Computed values

r2SCAN predicts that LaNbGe (P4/nmm) has a formation energy of -0.66 eV/atom. r²SCAN+rVV10 gives triclinic CaFe(NO)(CN)5·4H2O (P-1, #2) a formation energy of -0.54 eV/atom. r2SCAN gives CuAg2Au8 (C2/m) a formation energy of -0.04 eV/atom. r2SCAN predicts that tetragonal Y2Pd4ZnAl3 (P-4m2, #115) has a formation energy of -0.83 eV/atom. r2SCAN gives orthorhombic TaCoAl (Cmcm, #63) a formation energy of -0.33 eV/atom. r2SCAN gives Sc3Ni2 (P-3m1) a formation energy of -0.34 eV/atom. r2SCAN gives tetragonal Hf2Ti4In2N (I4/mmm, #139) a formation energy of -0.59 eV/atom. r2SCAN predicts that Mg8Ni (I4/mmm) has a formation energy of 0.02 eV/atom. r2SCAN gives hexagonal Mg6PdBi2 (P-62m, #189) a formation energy of -0.34 eV/atom. r²SCAN+rVV10 gives orthorhombic AgPb2PaS5 (Cmc21, #36) a formation energy of -1.01 eV/atom. r²SCAN+rVV10 gives monoclinic RbHgCdBr5 (C2/c, #15) a formation energy of -1.07 eV/atom. r2SCAN gives hexagonal Hf6CuP2 (P-62m, #189) a formation energy of -0.73 eV/atom. r²SCAN+rVV10 predicts that monoclinic PuSnCl5 (P21/m, #11) has a formation energy of -1.88 eV/atom. r2SCAN gives BaCa6Mg2 (C2/m) a formation energy of -0.01 eV/atom. r²SCAN+rVV10 predicts that Ba2YMg2Bi4 (C2/m) has a formation energy of -0.93 eV/atom. r²SCAN+rVV10 gives monoclinic C12H13NO3 (P21, #4) a formation energy of -0.24 eV/atom. r2SCAN gives orthorhombic Ir2Zn5Ga (Immm, #71) a formation energy of -0.24 eV/atom. r²SCAN+U predicts that monoclinic CoFeCm2O6 (P21/c, #14) has a formation energy of -2.58 eV/atom. r²SCAN+U+rVV10 predicts that Cs3Ag2MnCl8 (P-3m1) has a formation energy of -1.52 eV/atom. r2SCAN predicts that orthorhombic Fe2AlB2 (Cmmm, #65) has a formation energy of -0.31 eV/atom. r²SCAN+rVV10 gives Sr2PaCl8 (C2/m) a formation energy of -2.59 eV/atom. r²SCAN+rVV10 gives monoclinic C10H16Cl4CoN6O2 (C2/c, #15) a formation energy of -0.41 eV/atom. r2SCAN gives monoclinic Sc4BiSb2Se (P2/m, #10) a formation energy of -1.21 eV/atom. r²SCAN+rVV10 predicts that triclinic CsAg2ReBr8 (P-1, #2) has a formation energy of -0.67 eV/atom.